Calculated properties

| crystal | system | functional | remark | Zn 2p3/2 relative binding energy (substrate line set to zero) [eV] |
|---|---|---|---|---|
| wurtzite ZnO(10-10) bearing 11.9 F per nm² after fluorination | surface Zn atom (bonded to O and F, and to C of the adsorbate; 0.1 Å below the adsorbate-free surface's top heavy atom) beside reacted InMe3 (split into C2H6In (on F and O) and CH3 (on Zn)), adsorbed at an areal density of 0.75/nm² | PBEsol ΔSCF on r2SCAN+rVV10 geometries | its lab check passed, but had no case like this; the surface is metastable, as it has a lower form; other products may be lower | 0.65 |